Computed values

PBE+D3 predicts that monoclinic AsBr₄Li [C2/m, #12] has a mean electron effective mass of 0.54 electron masses.